| formula | symmetry | method | result |
|---|---|---|---|
| tetragonal NbRh8 | I4/mmm | r2SCAN | heat of formation -0.2 eV per atom |
| orthorhombic Li3OsCl8 | C222 | r2SCAN | a-axis hole mass mh,a 1.3 m_e; mh* (∥ c) 19 m_e |
| orthorhombic La2Pt3 | Immm | r2SCAN | reflectance at 450 nm 44 %; reflectance at 550 nm 44 %; reflectance at 633 nm 47 %; reflectance at 650 nm 47 % |
| orthorhombic MnPdRhS4 | Imma | r2SCAN | worst-axis resistivity scaling figure of merit ρ0 × λ 29.4 ×10⁻¹⁶ Ω m²; spin polarization of the current 39 % |
| orthorhombic GdIrSi | Pnma | r2SCAN | elastic stiffness C11 253 GPa; elastic stiffness C12 84.8 GPa; elastic stiffness C13 131 GPa; elastic stiffness C22 233 GPa; elastic stiffness C23 107 GPa; elastic stiffness C33 159 GPa |
| CaSc3Au4 | R-3m | r2SCAN | D(EF) with spin-orbit interaction 0.56 per eV per atom |
| Li2Cu2O(SO4)2 | P42 | r2SCAN | magnetic moment 0.0 Bohr magnetons per atom |
| tetragonal Ca2Rh3IrAs4 | P-4m2 | r2SCAN | rhodium 4d occupation number per atom 8.4; occupied Rh 4d band centre relative to EF -3.02 eV; iridium 5d occupation number per atom 8.0; occupied Ir 5d band centre relative to EF -3.26 eV; arsenic 4s occupation number per atom 1.6; occupied As 4s band centre relative to EF -12.11 eV |